hybrid DFT (HSE06) gives tetragonal Cs3KIn6 intermetallic (I-4m2) (remark: doubtful: it includes the strain energy of another functional's geometry) an enthalpy of mixing ΔH_mix from the I4/mmm end members Cs2In3 and K2In3 of -3.981 meV/atom.